Relaxed structures from a DFT study of Mn on Al's site in ScAl7N8 (Cm)

They can include metastable forms and reference structures, such as a clean host or a free molecule. Learned potentials proposed many of the starting structures, and made any amorphous part.

A periodic cell (Al27MnN32Sc4, charge -4, atomic moments summing to 2.5 μB), relaxed in r2SCAN with forces of up to 0.17 eV/Å left:
64
Lattice="-5.0116 6.3218 5.4805 5.0116 6.3218 -5.4805 -5.0257 6.3218 -5.484" pbc="T T T"
Al 0.057 11.144 -8.256
N -0.593 9.48 -7.541
Al -2.461 9.522 -7.397
Al -2.422 12.661 -7.298
Al -2.526 15.79 -7.337
N -0.59 12.471 -7.144
N -2.812 9.607 -5.554
Sc -0.222 9.539 -5.527
N 1.869 9.538 -5.515
N -2.969 12.68 -5.449
Al -4.984 15.842 -5.444
N -3.047 15.795 -5.446
Sc -4.918 6.462 -5.321
Al -4.887 9.382 -5.264
N -0.592 7.809 -4.529
Al -2.598 7.887 -4.544
Al 2.289 7.925 -4.55
N -5.649 10.992 -4.547
Al -2.429 11.137 -4.516
Al -2.455 14.224 -4.52
N -5.597 14.323 -4.532
N -5.628 17.312 -4.521
N -0.569 11.204 -4.391
Mn -4.694 8.017 -3.164
N 1.936 4.779 -2.757
Al -4.955 10.937 -2.811
Al -4.959 14.235 -2.771
N -3.03 4.709 -2.727
Al 0.039 4.729 -2.729
Al -0.09 7.888 -2.733
N 1.827 7.883 -2.681
N -3.037 11.092 -2.708
Al 0.05 11.13 -2.666
N -3.053 14.247 -2.714
N -2.752 7.961 -2.628
N -0.617 6.276 -1.939
N -5.709 9.547 -1.893
Al -7.411 12.622 -1.886
N -5.512 12.631 -1.922
N -0.603 12.676 -1.869
Al -2.429 3.165 -1.775
N -0.5 3.165 -1.782
Al -2.511 6.32 -1.848
Al -2.384 9.538 -1.801
N -0.48 9.533 -1.789
Al -2.482 12.671 -1.795
Sc -5.013 9.448 -0.054
N -7.784 12.57 -0.091
N -3.035 6.337 0.021
Sc -0.004 6.308 -0.02
N -2.931 9.506 0.007
Al -5.1 12.618 -0.025
N -3.166 12.619 -0.013
Al -4.988 6.318 0.056
N -0.967 1.706 0.867
Al -2.5 4.705 0.914
Al -2.45 7.928 0.921
Al -7.45 11.065 0.933
Al -2.473 11.098 0.92
N -5.593 7.816 1.029
N -5.58 11.107 0.992
N -3.075 4.754 2.729
N -3.055 7.9 2.731
Al -4.974 7.898 2.803

A periodic cell (Al27MnN32Sc4, charge -4, atomic moments summing to 3.5 μB), relaxed in r2SCAN with forces of up to 0.22 eV/Å left:
64
Lattice="-5.0116 6.3218 5.4805 5.0116 6.3218 -5.4805 -5.0257 6.3218 -5.484" pbc="T T T"
Al 0.053 11.108 -8.073
N -0.683 9.444 -7.455
Al -2.539 9.504 -7.34
N -0.916 12.5 -7.292
Al -2.69 12.646 -7.304
Al -2.538 15.793 -7.338
Sc 0.018 9.669 -5.55
N 1.986 6.317 -5.451
N -3.04 9.508 -5.495
N 2.107 9.478 -5.471
N -3.052 15.793 -5.475
Sc -4.988 6.343 -5.386
Al -4.991 9.453 -5.445
N -3.142 12.653 -5.447
Al -4.981 15.85 -5.422
Al -2.384 7.931 -4.597
N -0.513 7.856 -4.601
Al 2.57 7.92 -4.505
N -5.623 7.994 -4.546
N -5.567 10.931 -4.483
Al -2.517 11.12 -4.535
Al -2.504 14.181 -4.545
N -5.565 14.373 -4.47
N -0.657 11.22 -4.43
N -5.591 17.305 -4.423
N -3 4.669 -2.804
Al -0.04 4.735 -2.793
N 1.838 4.719 -2.752
Al -0.081 7.914 -2.783
N -2.761 8.021 -2.809
N 1.827 7.92 -2.742
Al -4.992 11.02 -2.725
N -3.085 11.078 -2.691
Al 0.015 11.117 -2.721
N -3.074 14.231 -2.697
Al -4.974 14.252 -2.727
Mn -4.756 7.648 -2.443
N -0.647 6.305 -2
Al -2.642 6.356 -1.859
N -5.732 9.567 -1.938
N -5.541 12.655 -1.862
N -0.611 12.654 -1.869
N -0.524 3.15 -1.833
Al -2.428 3.168 -1.819
Al -2.4 9.514 -1.814
N -0.49 9.533 -1.787
Al -7.452 12.646 -1.847
Al -2.489 12.652 -1.805
Al -4.912 6.304 -0.19
Sc -4.976 9.309 -0.111
Sc -0.215 6.326 -0.014
N -2.876 9.51 0.02
Al -4.97 12.639 -0.003
N -7.909 12.655 -0.021
N -2.756 6.333 0.119
Al -7.42 11.052 0.89
N -5.557 11.116 0.901
Al -2.422 4.701 0.968
N -5.649 7.737 1.012
Al -2.413 7.958 0.974
Al -2.447 11.062 0.976
Al -5.008 7.866 2.738
N -3.096 4.77 2.754
N -3.093 7.895 2.761

A periodic cell (Al27MnN32Sc4, charge -3, atomic moments summing to 3.1 μB), relaxed in r2SCAN with forces of up to 0.19 eV/Å left:
64
Lattice="-5.0116 6.3218 5.4805 5.0116 6.3218 -5.4805 -5.0257 6.3218 -5.484" pbc="T T T"
Al 0.052 11.145 -8.263
N -0.614 9.487 -7.493
Al -2.487 9.497 -7.363
Al -2.427 12.643 -7.298
Al -2.506 15.78 -7.345
N -0.581 12.505 -7.167
N -2.974 9.534 -5.509
Sc -0.139 9.504 -5.511
N 1.923 9.515 -5.513
N -2.971 12.646 -5.454
N -3.033 15.773 -5.457
Al -4.972 9.415 -5.434
Al -4.976 15.818 -5.449
Sc -4.904 6.419 -5.32
Al 2.36 7.907 -4.556
Al -2.581 7.844 -4.509
N -0.607 7.798 -4.518
N -5.605 10.951 -4.518
Al -2.459 11.091 -4.52
Al -2.456 14.197 -4.528
N -5.598 14.309 -4.519
N -5.628 17.28 -4.524
N -0.594 11.16 -4.418
Mn -4.747 7.825 -3.074
Al -4.969 14.25 -2.761
N -3.032 4.693 -2.728
Al 0.046 4.724 -2.747
N 1.94 4.756 -2.744
Al -0.062 7.873 -2.732
N 1.86 7.869 -2.701
Al -4.985 11.026 -2.749
N -3.067 11.048 -2.711
Al 0.045 11.102 -2.682
N -3.061 14.223 -2.719
N -2.769 7.931 -2.615
N -0.597 6.261 -1.931
N -5.683 9.558 -1.927
Al -7.428 12.617 -1.871
N -0.606 12.649 -1.878
N -5.525 12.659 -1.891
Al -2.442 3.145 -1.804
N -0.516 3.151 -1.827
Al -2.489 6.296 -1.834
Al -2.383 9.504 -1.788
N -0.478 9.509 -1.794
Al -2.485 12.64 -1.803
Sc -5.016 9.431 -0.066
N -7.805 12.557 -0.075
Al -4.987 6.293 0.05
N -3.019 6.305 0.033
Sc 0.002 6.3 -0.007
N -2.938 9.483 0.012
Al -5.076 12.617 -0.005
N -3.138 12.607 -0.005
N -0.885 1.736 0.824
Al -2.475 4.689 0.929
Al -2.454 7.913 0.931
Al -7.445 11.041 0.933
Al -2.469 11.065 0.927
N -5.594 7.789 1.012
N -5.572 11.098 0.981
N -3.072 4.743 2.729
N -3.065 7.884 2.743
Al -4.983 7.865 2.776

A periodic cell (Al27MnN32Sc4, charge -3, atomic moments summing to 4.3 μB), relaxed in r2SCAN with forces of up to 0.15 eV/Å left:
64
Lattice="-5.0116 6.3218 5.4805 5.0116 6.3218 -5.4805 -5.0257 6.3218 -5.484" pbc="T T T"
Al 0.008 11.028 -8.203
N -0.645 9.457 -7.435
Al -2.52 9.487 -7.343
Al -2.47 12.633 -7.309
Al -2.631 15.816 -7.321
N -0.628 12.444 -7.233
N 2.029 6.335 -5.454
N -3.006 9.49 -5.483
Sc -0.017 9.501 -5.496
N 2.052 9.506 -5.467
N -2.985 12.661 -5.474
Al -5.045 15.814 -5.459
Sc -5.045 6.354 -5.448
Al -4.977 9.485 -5.42
N -3.115 15.803 -5.445
N -0.525 7.765 -4.577
Al -2.412 7.864 -4.576
N -5.632 8.015 -4.57
Al -2.445 11.102 -4.556
Al 2.563 7.933 -4.517
N -5.579 10.977 -4.458
N -0.573 11.19 -4.509
Al -2.473 14.23 -4.535
N -5.601 14.316 -4.493
N -5.603 17.297 -4.477
Al 0.01 4.738 -2.752
N -2.827 7.901 -2.775
Al -0.028 7.858 -2.772
N -3.029 11.064 -2.757
N -3.093 4.718 -2.709
N 1.91 4.741 -2.74
N 1.88 7.872 -2.726
Al -0.002 11.115 -2.748
Al -4.994 14.246 -2.743
N -3.088 14.247 -2.706
Al -4.97 11.049 -2.621
Mn -4.91 7.922 -2.537
N -5.861 9.6 -1.961
N -0.6 6.29 -1.921
N -5.591 12.712 -1.875
N -0.626 12.661 -1.922
Al -2.434 3.167 -1.802
N -0.525 3.177 -1.797
Al -2.486 6.324 -1.844
Al -2.433 9.47 -1.831
N -0.49 9.499 -1.844
Al -2.499 12.643 -1.831
Al -7.479 12.652 -1.844
Sc -4.968 9.489 -0.159
Al -4.946 12.502 -0.051
N -2.98 6.311 0.027
Sc -0.018 6.314 0.019
Al -4.968 6.421 -0.025
N -2.824 9.479 0.013
N -7.973 12.637 -0.022
Al -2.459 7.918 0.94
Al -2.459 11.049 0.936
Al -7.496 11.065 0.941
Al -2.443 4.728 0.974
N -5.635 7.832 1.031
N -5.658 11.132 1.027
N -3.133 4.791 2.744
Al -5.007 7.906 2.748
N -3.099 7.903 2.748

A periodic cell (Al27MnN32Sc4, charge -1, atomic moments summing to 4.5 μB), relaxed in r2SCAN:
64
Lattice="-5.0116 6.3218 5.4805 5.0116 6.3218 -5.4805 -5.0257 6.3218 -5.484" pbc="T T T"
Al 0.015 11.025 -8.205
N -0.643 9.451 -7.432
Al -2.52 9.481 -7.334
Al -2.448 12.628 -7.297
Al -2.542 15.819 -7.318
N -0.579 12.482 -7.21
Sc -5.023 6.338 -5.466
N -2.938 6.33 -5.488
Al 0.026 6.32 -5.469
N 1.968 6.314 -5.471
Al -4.993 9.493 -5.479
N -3.032 9.488 -5.474
Sc -0.027 9.503 -5.494
N 2.037 9.503 -5.493
N -2.976 12.644 -5.467
N -3.054 15.806 -5.45
Al -4.995 15.812 -5.445
N -5.663 8.016 -4.623
N -0.554 7.816 -4.514
Al -2.442 7.893 -4.539
Al 2.528 7.925 -4.548
N -5.607 10.977 -4.503
Al -2.476 11.08 -4.529
N -0.601 11.147 -4.455
Al -2.475 14.209 -4.538
N -5.612 14.319 -4.498
N -5.614 17.292 -4.486
N -3.079 4.73 -2.731
N 1.929 4.746 -2.733
Al 0.032 4.758 -2.749
Mn -4.984 7.904 -2.713
N -2.905 7.923 -2.729
Al 0.017 7.886 -2.735
N 1.934 7.887 -2.719
Al -4.995 11.063 -2.737
N -3.083 11.053 -2.718
Al 0.028 11.09 -2.715
Al -4.986 14.238 -2.743
N -3.078 14.24 -2.723
N -0.605 6.308 -1.941
N -5.713 9.611 -1.886
N -0.628 12.649 -1.928
Al -2.441 3.168 -1.829
N -0.528 3.172 -1.848
Al -2.494 6.325 -1.848
Al -2.415 9.485 -1.825
N -0.496 9.496 -1.807
Al -7.457 12.648 -1.833
Al -2.508 12.646 -1.836
N -5.543 12.665 -1.837
Al -4.993 6.3 0.041
N -3.028 6.322 0.016
Sc -0.011 6.326 -0.005
Sc -5.024 9.476 -0.021
N -2.94 9.487 -0.004
Al -2.466 4.728 0.944
Al -2.468 7.919 0.937
Al -7.476 11.081 0.938
Al -2.466 11.052 0.943
N -5.609 7.799 0.989
N -5.598 11.159 0.979
N -3.087 4.773 2.749
Al -4.993 7.885 2.746
N -3.083 7.889 2.749

A periodic cell (Al27MnN32Sc4, charge +1, atomic moments summing to 2.8 μB), relaxed in r2SCAN with forces of up to 0.12 eV/Å left:
64
Lattice="-5.0116 6.3218 5.4805 5.0116 6.3218 -5.4805 -5.0257 6.3218 -5.484" pbc="T T T"
Al 0.039 11.003 -8.226
N -0.637 9.47 -7.417
Al -2.518 9.48 -7.329
Al -2.46 12.632 -7.303
N -0.504 12.595 -7.274
Al -2.556 15.803 -7.34
Al 0.032 6.323 -5.454
N 1.998 6.338 -5.457
Sc 4.997 6.332 -5.466
Al -4.971 9.54 -5.477
N -3.033 9.491 -5.466
Sc -0.017 9.487 -5.482
N 2.063 9.487 -5.479
N -2.947 12.647 -5.486
Al -4.987 15.806 -5.459
N -3.02 15.804 -5.481
Al -2.479 7.887 -4.57
N -0.604 7.807 -4.49
Al 2.514 7.934 -4.528
N -5.603 8.067 -4.473
N -5.603 11.002 -4.511
Al -2.462 11.086 -4.538
N -0.586 11.153 -4.476
Al -2.464 14.21 -4.535
N -5.604 14.326 -4.495
N -5.606 17.294 -4.5
Al -4.972 11.088 -2.772
N -3.077 4.711 -2.731
Al 0.022 4.758 -2.741
N 1.938 4.757 -2.722
Mn -5.027 7.899 -2.725
N -3.128 7.902 -2.719
Al 0.019 7.877 -2.736
N 1.935 7.879 -2.719
N -3.076 11.055 -2.725
Al 0.028 11.083 -2.721
Al -4.987 14.237 -2.736
N -3.078 14.234 -2.728
N -0.655 6.322 -1.952
N -5.646 9.491 -2.013
N -0.619 12.647 -1.922
Al -2.437 3.151 -1.826
N -0.52 3.162 -1.821
Al -2.531 6.286 -1.825
Al -2.443 9.51 -1.808
N -0.532 9.473 -1.825
Al -7.463 12.644 -1.828
N -5.542 12.638 -1.819
Al -2.503 12.651 -1.84
N -3.031 6.322 0.023
Sc -0.002 6.347 -0.02
Sc -5.033 9.476 -0.017
N -2.964 9.486 0.002
N -7.984 12.64 -0.003
Al -4.967 6.313 0.067
Al -2.461 4.734 0.945
Al -2.462 7.92 0.948
Al -7.478 11.077 0.939
Al -2.468 11.05 0.947
N -5.591 7.816 0.992
N -5.592 11.149 0.974
N -3.072 4.753 2.757
Al -4.974 7.888 2.753
N -3.07 7.887 2.757

A periodic cell (Al27MnN32Sc4, charge +3, atomic moments summing to 1 μB), relaxed in r2SCAN with forces of up to 0.12 eV/Å left:
64
Lattice="-5.0116 6.3218 5.4805 5.0116 6.3218 -5.4805 -5.0257 6.3218 -5.484" pbc="T T T"
Al 0.046 10.992 -8.272
N -0.632 9.499 -7.419
N -0.494 12.742 -7.362
Al -2.514 9.483 -7.335
Al -2.518 12.652 -7.318
Al -2.616 15.792 -7.33
N 2.007 6.33 -5.457
Al -4.944 9.544 -5.488
N -3.032 9.487 -5.466
Sc -0.007 9.483 -5.485
N 2.082 9.464 -5.468
N -2.936 12.647 -5.496
Al -4.983 15.793 -5.465
N -3.009 15.804 -5.48
Al 0.033 6.317 -5.448
Al -2.466 7.879 -4.62
N -0.611 7.805 -4.49
Al 2.457 7.908 -4.518
N -5.61 10.951 -4.476
Al -2.448 11.083 -4.544
N -0.573 11.168 -4.507
Al -2.471 14.213 -4.528
N -5.598 14.314 -4.496
N -5.608 17.286 -4.522
N -5.583 8.047 -4.365
Al -4.94 11.11 -2.763
N -3.084 4.717 -2.729
Al 0.024 4.756 -2.736
N 1.946 4.765 -2.719
Mn -4.985 7.921 -2.735
N -3.198 7.932 -2.738
Al -0.001 7.883 -2.736
N 1.908 7.887 -2.722
N -3.064 11.059 -2.727
Al 0.029 11.085 -2.735
Al -4.986 14.242 -2.732
N -3.081 14.237 -2.726
N -5.616 9.399 -2.05
N -0.657 6.326 -1.939
N -0.613 12.646 -1.929
Al -2.435 3.14 -1.819
N -0.516 3.157 -1.803
Al -2.513 6.249 -1.804
N -0.536 9.477 -1.832
Al -2.428 9.552 -1.779
Al -7.465 12.64 -1.831
N -5.541 12.625 -1.81
Al -2.497 12.663 -1.841
N -3.028 6.32 0.019
Sc -0.004 6.329 -0.001
Sc -5.043 9.477 0.003
N -2.978 9.484 0.005
N -8.003 12.636 -0.008
Sc -0.028 12.638 -0.001
Al -4.951 6.348 0.096
Al -2.473 11.045 0.946
Al -7.481 11.082 0.935
Al -2.473 4.714 0.954
N -5.593 7.83 1.004
Al -2.457 7.925 0.954
N -5.593 11.144 0.983
N -3.064 4.742 2.761
Al -4.96 7.89 2.76
N -3.059 7.888 2.759

A periodic cell (Al27MnN32Sc4, atomic moments summing to 3.7 μB), relaxed in r2SCAN with forces of up to 0.13 eV/Å left:
64
Lattice="-5.0116 6.3218 5.4805 5.0116 6.3218 -5.4805 -5.0257 6.3218 -5.484" pbc="T T T"
Al 0.03 11.039 -8.198
N -0.623 9.47 -7.412
Al -2.507 9.476 -7.326
Al -2.431 12.634 -7.309
N -0.521 12.639 -7.301
N 2.134 6.315 -5.476
Sc -0.015 9.445 -5.477
Al -4.976 9.471 -5.463
N -3.024 9.475 -5.47
N 2.057 9.462 -5.482
Sc -5.014 12.639 -5.458
N -2.94 12.637 -5.484
Al -4.974 15.804 -5.461
N -3.021 15.8 -5.47
Mn 0.021 6.314 -5.446
Al -2.511 7.873 -4.528
Al 2.587 7.91 -4.533
N -5.57 8.002 -4.478
N -5.601 10.948 -4.514
Al -2.454 11.068 -4.545
N -0.571 11.136 -4.512
Al -2.453 14.205 -4.546
N -5.602 14.329 -4.51
N -5.576 17.27 -4.477
N -0.628 7.791 -4.433
Al -4.979 11.034 -2.759
Al -4.977 14.244 -2.757
N -3.078 4.724 -2.71
Al 0.044 4.755 -2.696
N 1.946 4.751 -2.723
Al -4.974 7.914 -2.718
N -3.072 7.912 -2.705
Al 0.048 7.87 -2.694
N 1.953 7.881 -2.723
N -3.068 11.043 -2.738
Al 0.046 11.071 -2.749
N -3.066 14.23 -2.737
N -0.601 12.638 -1.982
N -0.615 6.314 -1.908
N -5.63 9.482 -1.932
N -5.56 12.64 -1.931
Al -2.481 12.635 -1.857
Al -2.437 3.15 -1.825
N -0.518 3.145 -1.825
Al -2.501 6.315 -1.83
Al -7.514 9.479 -1.846
Al -2.431 9.486 -1.82
N -0.512 9.483 -1.825
Al -7.462 12.637 -1.842
Al -4.968 6.314 0.023
N -3.018 6.311 0.022
Sc -5.025 9.501 0.007
N -2.952 9.487 0.004
N -7.998 12.644 -0.015
Sc -0.059 12.636 -0.015
Al -2.457 4.709 0.941
Al -2.459 7.915 0.938
Al -2.431 11.044 0.949
Al -7.529 11.088 0.948
N -5.583 7.811 0.971
N -5.641 11.164 1.047
N -3.064 4.738 2.75
Al -4.962 7.881 2.731
N -3.061 7.893 2.75

A periodic cell (Al27MnN32Sc4, charge -2, atomic moments summing to 3.8 μB), relaxed in r2SCAN with forces of up to 0.25 eV/Å left:
64
Lattice="-5.0116 6.3218 5.4805 5.0116 6.3218 -5.4805 -5.0257 6.3218 -5.484" pbc="T T T"
Al 0.014 11.043 -8.184
N -0.669 9.49 -7.431
Al -2.534 9.48 -7.324
Al -2.458 12.642 -7.31
N -0.551 12.642 -7.302
Al -2.533 15.804 -7.325
Sc -0.009 9.331 -5.491
Al -4.989 9.472 -5.451
N -3.056 9.48 -5.473
N 2.088 9.478 -5.47
N -2.939 12.641 -5.479
N -3.053 15.804 -5.474
Sc -5.014 12.643 -5.427
Al -4.987 15.811 -5.449
Al -2.443 11.054 -4.555
Al -2.442 14.229 -4.556
Al -2.515 7.862 -4.519
Al 2.581 7.921 -4.532
N -5.572 8.012 -4.461
N -5.61 10.947 -4.508
N -0.568 11.119 -4.538
N -5.609 14.337 -4.504
N -5.57 17.272 -4.461
N -0.701 7.852 -4.363
Al 0.028 11.061 -2.774
N -3.107 4.73 -2.681
Al 0.002 4.766 -2.707
N 1.924 4.758 -2.723
Al -4.999 7.92 -2.704
N -3.108 7.911 -2.679
Al 0.002 7.874 -2.705
N 1.925 7.883 -2.723
Al -5.001 11.035 -2.734
N -3.069 11.04 -2.746
Al -5 14.249 -2.727
N -3.068 14.244 -2.749
N -5.635 12.64 -2.038
N -0.595 12.641 -2.021
N -0.627 6.32 -1.861
N -5.678 9.474 -1.949
Al -2.47 12.643 -1.88
N -0.526 3.138 -1.801
Al -2.439 3.157 -1.815
Al -2.511 6.32 -1.815
Al -2.438 9.484 -1.814
N -0.525 9.502 -1.798
Al -7.495 12.641 -1.835
Mn -4.811 12.65 -0.17
Al -4.989 6.319 0.026
N -3.036 6.322 0.034
N -2.925 9.487 0.011
Sc -5.021 9.625 -0.007
N -8.057 12.642 -0.016
N -2.71 12.64 0
Sc -0.128 12.642 -0.022
Al -2.466 4.72 0.944
N -5.579 7.841 0.942
Al -2.465 7.922 0.945
Al -2.428 11.041 0.952
Al -7.524 11.1 0.96
N -5.708 11.111 1.113
N -3.093 4.735 2.744
Al -4.984 7.9 2.707
N -3.093 7.904 2.744

A periodic cell (Al55MnN64Sc8, charge +2, atomic moments summing to 1.9 μB), relaxed in r2SCAN with forces of up to 0.10 eV/Å left:
128
Lattice="-10.0372 -6.3218 -0.0035 10.0372 -6.3218 0.0035 0.0141 -6.3218 10.9645" pbc="T T T"
N -2.97 -9.485 0
Al 0.026 -9.473 0.03
N 1.999 -9.482 0.026
Mn -5.036 -6.323 0.026
N -3.169 -6.322 0.022
Sc 0.038 -6.322 0
N 2.095 -6.322 0.001
Al 5.065 -6.322 0.03
N 7.021 -6.322 0.018
Sc 9.981 -6.322 0.003
N -2.97 -3.159 0
Al 0.025 -3.17 0.03
N 1.999 -3.162 0.027
Al 2.468 -11.084 0.948
Al -7.57 -7.881 0.945
Al -2.469 -11.051 0.954
N -0.58 -10.956 0.995
Al -2.477 -7.955 0.969
N -0.608 -7.976 0.983
Al 2.568 -7.881 0.955
Al 7.568 -7.914 0.957
N 4.454 -7.819 0.99
N -5.602 -7.717 0.975
N -5.601 -4.928 0.975
Al 2.568 -4.763 0.956
N 4.453 -4.825 0.99
Al -2.477 -4.689 0.97
N -0.608 -4.668 0.982
N -0.581 -1.688 0.994
Al -4.973 -11.088 2.751
N -3.07 -11.077 2.761
N 1.944 -11.051 2.758
Al 0.023 -11.042 2.759
N -8.094 -7.915 2.754
Al -4.963 -7.875 2.805
N -3.08 -7.888 2.761
Al 0.032 -7.917 2.751
N 1.941 -7.917 2.754
Al 5.065 -7.878 2.754
N 6.967 -7.888 2.764
Al -4.963 -4.769 2.805
N -3.08 -4.756 2.761
Al 0.032 -4.728 2.751
N 1.941 -4.727 2.755
Al 0.023 -1.602 2.758
N -0.625 -9.477 3.547
N -5.649 -6.322 3.546
N 4.393 -6.322 3.544
N -0.625 -3.167 3.546
N -5.54 -9.479 3.645
N 4.498 -9.487 3.649
Al 2.508 -6.322 3.644
Al -2.434 -12.644 3.664
N -0.515 -12.644 3.666
Al 2.499 -12.644 3.654
Al -7.461 -9.486 3.659
Al -2.504 -9.491 3.652
Al 2.576 -9.48 3.662
Al 7.533 -9.475 3.656
Al -2.425 -6.322 3.671
N -0.518 -6.322 3.662
N -2.948 -12.644 5.485
Al 0.039 -12.644 5.518
N 1.994 -12.644 5.503
Sc 5.011 -12.644 5.498
N -7.961 -9.482 5.481
Al -4.978 -9.484 5.512
N -3.03 -9.483 5.5
Sc 0.002 -9.485 5.484
N 2.076 -9.484 5.485
Al 5.059 -9.481 5.516
N 7.008 -9.483 5.504
Sc 10.039 -9.48 5.487
N -2.953 -6.322 5.484
Al 0.044 -6.322 5.512
N 1.999 -6.322 5.502
Sc 5.02 -6.322 5.48
Al -2.457 -14.21 6.421
Al 2.559 -14.237 6.434
Al -2.457 -11.077 6.421
Al 2.559 -11.05 6.434
Al 7.583 -11.078 6.431
Al -7.483 -11.048 6.424
Al -2.454 -7.888 6.427
Al 2.554 -7.917 6.428
N -0.578 -14.129 6.481
N -0.577 -11.158 6.481
N -5.597 -10.976 6.483
N 4.445 -10.964 6.477
N -5.593 -8.001 6.474
N 4.441 -7.989 6.486
N -0.571 -7.811 6.47
N -0.571 -4.833 6.469
N -3.078 -14.244 8.24
Al 0.032 -14.204 8.239
N 1.941 -14.205 8.248
Al -10.004 -11.077 8.224
N -8.084 -11.075 8.242
Al 0.032 -11.083 8.238
N 1.941 -11.082 8.247
Al 5.066 -11.055 8.231
Al -4.964 -10.993 8.22
N -3.078 -11.044 8.241
N 6.971 -11.048 8.242
Al 5.073 -7.972 8.224
Al -4.971 -7.91 8.228
N -3.067 -7.917 8.239
Al 0.033 -7.888 8.228
N 1.953 -7.891 8.246
N -5.634 -9.469 9.041
N 4.403 -9.496 9.045
N -0.61 -6.322 9.021
Al -2.425 -15.813 9.14
Al 2.513 -15.795 9.124
Al -7.514 -12.644 9.139
Al -2.521 -12.644 9.08
N -0.651 -12.644 9.055
Al 2.607 -12.644 9.138
Al 7.542 -12.644 9.119
Al -2.425 -9.475 9.139
Al 2.512 -9.493 9.125
N -0.511 -15.804 9.154
N -5.529 -12.643 9.204
N 4.522 -12.644 9.151
N -0.511 -9.484 9.154
Sc 5.022 -15.806 10.964
N -7.984 -12.644 10.96
Sc 5.022 -9.483 10.963

A periodic cell (Al55MnN64Sc8, atomic moments summing to 3.7 μB), relaxed in r2SCAN:
128
Lattice="-10.0372 -6.3218 -0.0035 10.0372 -6.3218 0.0035 0.0141 -6.3218 10.9645" pbc="T T T"
Al 0.031 -9.48 0.025
N 1.983 -9.48 0.015
N -3.055 -6.32 0
Al 5.06 -6.322 0.031
N 7.01 -6.322 0.018
Al 0.031 -3.163 0.025
N 1.982 -3.165 0.015
Al -2.455 -11.054 0.939
Al 2.568 -7.889 0.945
Al 7.582 -7.91 0.943
Al 2.567 -4.755 0.945
Al 2.563 -11.058 0.964
N -0.567 -10.98 0.981
N -0.591 -7.987 0.983
Al -7.475 -7.909 0.96
Al -2.478 -7.927 0.951
N 4.447 -7.808 0.987
N 4.447 -4.836 0.987
Al -2.478 -4.716 0.951
N -0.591 -4.656 0.983
N -0.566 -1.662 0.981
N -5.612 -7.886 1.057
N -5.609 -4.76 1.058
Al -4.98 -11.078 2.744
Al 0.035 -11.047 2.749
Al -10.002 -7.918 2.745
Al 0.036 -7.918 2.745
Al 5.058 -7.887 2.748
Al 0.036 -4.725 2.745
N -3.067 -11.077 2.752
N 1.939 -11.05 2.765
N -8.098 -7.916 2.762
Al -4.977 -7.891 2.78
N -3.071 -7.888 2.762
N 1.946 -7.918 2.753
N 6.97 -7.888 2.755
Al -4.976 -4.752 2.78
N -3.07 -4.756 2.763
N 1.946 -4.726 2.753
N -0.619 -9.483 3.538
N 4.403 -6.322 3.543
N -0.619 -3.161 3.538
Al 2.517 -12.644 3.647
Al -2.501 -9.484 3.64
Al 7.537 -9.482 3.644
N -5.636 -6.322 3.562
Al 2.519 -6.322 3.639
Al -2.434 -12.644 3.658
N -0.517 -12.643 3.663
Al -7.447 -9.484 3.659
N -5.53 -9.49 3.678
Al 2.59 -9.482 3.662
N 4.508 -9.475 3.68
Al -2.426 -6.322 3.658
N -0.51 -6.322 3.663
N -2.943 -12.644 5.48
Al 0.047 -12.644 5.51
N 1.997 -12.644 5.501
Sc 5.027 -12.644 5.495
N -7.967 -9.479 5.479
Al -4.969 -9.478 5.508
N -3.014 -9.479 5.496
Sc 0.002 -9.482 5.477
N 2.07 -9.487 5.482
Al 5.068 -9.488 5.511
N 7.023 -9.486 5.5
N -2.937 -6.322 5.479
Al 0.05 -6.322 5.511
N 2.002 -6.322 5.497
Sc 5.019 -6.322 5.481
Sc 0.003 -3.162 5.477
Al -2.451 -14.211 6.419
Al 2.563 -14.238 6.43
Al -2.451 -11.076 6.419
Al 7.586 -11.081 6.431
Al -7.471 -11.044 6.418
N -5.591 -10.957 6.448
Al 2.563 -11.05 6.429
Al -2.451 -7.885 6.427
Al 2.566 -7.922 6.421
N -0.569 -14.13 6.469
N -0.569 -11.157 6.469
N 4.447 -10.969 6.477
N -5.59 -7.997 6.473
N 4.447 -8.009 6.451
N -0.569 -7.807 6.472
N -0.569 -4.837 6.471
N -3.064 -14.247 8.227
Al 0.04 -14.205 8.23
N 1.949 -14.208 8.242
Al -9.992 -11.081 8.225
N -8.087 -11.075 8.23
Al 0.04 -11.082 8.23
N 1.949 -11.081 8.241
N 6.976 -11.051 8.242
Al -4.971 -11.027 8.199
N -3.063 -11.041 8.227
Al 5.065 -11.046 8.235
Al -4.973 -7.92 8.231
N -3.061 -7.915 8.239
Al 0.045 -7.885 8.229
N 1.95 -7.892 8.233
Al 5.067 -7.94 8.201
N -5.526 -12.645 9.004
N -0.627 -12.644 9.032
N -5.635 -9.484 9.019
N 4.402 -9.483 9.022
N -0.603 -6.322 9.039
Al -2.422 -15.806 9.137
N -0.506 -15.805 9.142
Al 2.521 -15.804 9.123
Al -7.431 -12.645 9.101
Al -2.514 -12.644 9.096
Al 2.6 -12.644 9.139
N 4.515 -12.644 9.147
Al 7.546 -12.644 9.132
Al -2.422 -9.482 9.137
N -0.507 -9.482 9.142
Al 2.521 -9.484 9.123
Mn -5.032 -12.643 10.948
Sc -4.999 -15.801 10.955
N -2.924 -15.808 10.962
Sc -9.975 -12.643 10.954
N -7.874 -12.644 10.952
Sc 0.026 -12.643 10.959
N 2.091 -12.644 10.964
Sc -4.998 -9.486 10.956
N -2.923 -9.479 10.962
